DFT results

| Formula | Symmetry | Method | Lattice constant a [Å] | Lattice constant c [Å] | Density [g/cm³] | Mean distance to the nearest neighbour [Å] |
|---|---|---|---|---|---|---|
| CePbAl₂O₆ | No. 155 | DFT-PBE | 5.403 | 13.16 | 7.448 | 2.018 |